First-principles data

Within PBEsol ΔSCF on r²SCAN geometries, the Hf–Hf complex (Hf$_\text{La}$–Hf$_\text{La}$) in A-lanthanum oxide (charge 0, on the O site with 4 La at 2.37 to 2.45 Å, atom: O with 2 Hf at 2.10 to 2.13 Å and 2 La at 2.48 to 2.49 Å, 2.1 Å from the defect) (remark: such values missed their lab check) is found to have a core-level O 1s binding-energy shift (relative to the same site in the perfect crystal) of 0.41 eV and a core-level O 1s binding-energy shift (relative to the mean over O's sites in the perfect crystal) of 0.54 eV.

An O atom (neighbours Zn at 1.93 Å (which has 4 O), Zn at 2.03 Å (4 O), Zn at 2.11 Å (4 O), In at 2.15 Å (5 O); 2.37 Å from the defect) at an O vacancy with one H 3.5 Å away (charge -1; as H on metal; the missing O was bonded to 1 In and 3 Zn; the metals nearest to the vacant site are Zn at 1.5 Å, Zn at 2.0 Å, Zn at 2.1 Å, In at 2.1 Å and In at 3.5 Å) in amorphous In-Zn oxide (In:Zn = 1:3) was studied in LAK ΔSCF on r²SCAN geometries (remark: not checked against measurements; a learned potential made the glass; it may ionize in a larger cell; metals trap two of the electrons, and in HSE06 such forms are almost never as stable as charge +1; without the cell's charged background, about 0.2 eV higher per unit of positive charge), where its core-level O 1s binding-energy shift (relative to its element's mean in the defect-free film) equals -0.33 eV.

Within LAK ΔSCF on r²SCAN geometries, an O atom (of a hydroxyl; neighbours Zn at 1.90 Å (which has 4 O), Zn at 2.03 Å (4 O), Zn at 2.19 Å (4 O); H at 1.001 Å; 1.0 Å from the defect) at interstitial H (charge -1; as a hydroxyl; nearest metals Zn at 2.4 Å, Zn at 2.5 Å, Zn at 2.6 Å, Zn at 2.7 Å and In at 2.8 Å) in amorphous multicomponent oxide with In, Ga and Zn cations in a mole ratio of 1:1:2 (remark: a learned potential made the glass; it may ionize in a larger cell; metals trap two of the electrons, and in HSE06 such forms are almost never as stable as charge +1; without the cell's charged background, about 0.2 eV higher per unit of positive charge) is found to have a core-level O 1s binding-energy shift (relative to its element's mean in the defect-free film) of 0.52 eV.

An O atom (of a hydroxyl; neighbours Zn at 2.00 Å (which has 4 O), Zn at 2.06 Å (4 O), Zn at 2.11 Å (4 O); H at 0.987 Å; 0.99 Å from the defect) at interstitial H (charge +1; as a hydroxyl; nearest metals Zn at 2.4 Å, Zn at 2.4 Å, Zn at 2.7 Å, In at 2.8 Å and Ga at 2.9 Å) in low-density amorphous InGaZnO$_4$ (5.24 g/cm³) was studied in r²SCAN ΔSCF (remark: a learned potential made the glass; includes a lasting rearrangement of the glass; without the cell's charged background, about 0.2 eV higher per unit of positive charge), where its core-level O 1s binding-energy shift (relative to its element's mean in the defect-free film) equals 0.90 eV.

Within r²SCAN ΔSCF on HSE06 geometries, an O atom (bonded to 2 Al at 1.82 to 1.90 Å and 2 Ga at 2.17 to 2.20 Å; 5.0 Å from the defect's centre; 1.2 Å into the amorphous Al2O3 from the interface) at interstitial H (charge +1; 0.5 Å into the amorphous Al2O3 from the interface) in a stack of amorphous Al$_2$O$_3$ on the ($\bar{2}$01) surface of β-Ga$_2$O$_3$ (remark: atoms' shifts narrowly missed their lab check; one small model of the interface; the glass has partly ordered; includes this model's interface dipole) is found to have a core-level O 1s binding-energy shift (relative to the mean line inside the β-Ga2O3 without the defect) of 0.55 eV.

Within HSE06 ΔSCF on r²SCAN geometries, an O atom (neighbours Zn at 2.09 Å (which has 4 O), In at 2.11 Å (5 O), In at 2.16 Å (5 O), In at 2.21 Å (6 O)) in a-InZnO (In:Zn = 5:1) (sample 6, generated by quenching, no defect introduced) (remark: not checked against measurements; a learned potential made the glass) is found to have a core-level O 1s binding-energy shift (relative to its element's mean in the defect-free film) of 0.58 eV.

An O atom (bonded to 3 Al at 1.83 to 2.06 Å and 1 Sn at 2.18 Å; bonded to the added Sn; 2.0 Å into the amorphous Al2O3 from the interface) at Sn on Ga's site with added H (charge +2; 0.6 Å into the amorphous InGa3Zn2O8 from the interface) in a stack of a-Al$_2$O$_3$/a-InGa$_3$Zn$_2$O$_8$ stack was studied in HSE06 ΔSCF (remark: atoms' shifts narrowly missed their lab check; one small model of the interface; includes a wider rearrangement of the stack; an unsure alignment), where its core-level O 1s binding-energy shift (relative to the same atom without the defect) equals 0.71 eV.

Within HSE06 ΔSCF on r²SCAN geometries, the Na–H complex (Na$_\text{Mg}$–H$_\text{i}$) in MgO (magnesium oxide) (space group Fm$\bar{3}$m, No. 225) (charge 0, atom: O with 1 H at 0.97 Å, 5 Mg at 2.09 to 2.29 Å and 1 Na at 2.35 Å, 1.0 Å from the defect) (remark: such values missed their lab check) is found to have a core-level O 1s binding-energy shift (relative to the perfect crystal) of 2.80 eV.

Nb on Zr's site next to interstitial O in monoclinic ZrO2 (space group P21/c) (charge -1, atom: O with 1 Nb at 2.01 Å, 2 Zr at 2.18 to 2.25 Å and 5 O at 2.30 to 2.59 Å, part of the defect) was studied in HSE06 ΔSCF on r²SCAN geometries (remark: such values missed their lab check), where its core-level O 1s binding-energy shift (relative to the mean over O's sites in the perfect crystal) equals -0.85 eV.

An O atom (neighbours Zn at 1.88 Å (which has 4 O), Zn at 1.99 Å (5 O), Zn at 2.03 Å (5 O), Zn at 2.13 Å (5 O)) in a-InZnO (In:Zn = 1:5) (sample 4, generated by quenching, no defect introduced) was studied in LAK ΔSCF on r²SCAN geometries (remark: not checked against measurements; a learned potential made the glass), where its core-level O 1s binding-energy shift (relative to its element's mean in the defect-free film) equals -0.53 eV.

An O atom (of a hydroxyl; neighbours In at 2.20 Å (which has 6 O), In at 2.21 Å (6 O), In at 2.38 Å (5 O); H at 0.967 Å; 0.97 Å from the defect) at interstitial H (charge +1; as a hydroxyl; nearest metals In at 2.6 Å, In at 2.7 Å, In at 2.7 Å, In at 3.0 Å and In at 3.1 Å) in amorphous multicomponent oxide with In, Ga and Zn cations in a mole ratio of 4:1:1 was studied in HSE06 ΔSCF on r²SCAN geometries (remark: a learned potential made the glass; without the cell's charged background, about 0.2 eV higher per unit of positive charge), where its core-level O 1s binding-energy shift (relative to its element's mean in the defect-free film) equals 2.34 eV.

An O atom (neighbours Zn at 1.95 Å (which has 4 O), Zn at 1.98 Å (4 O), In at 2.09 Å (5 O), In at 2.21 Å (5 O)) in a-InZnO (In:Zn = 1:2) (sample 3, generated by quenching, no defect introduced) was studied in HSE06 ΔSCF on r²SCAN geometries (remark: not checked against measurements; a learned potential made the glass), where its core-level O 1s binding-energy shift (relative to its element's mean in the defect-free film) equals 0.09 eV.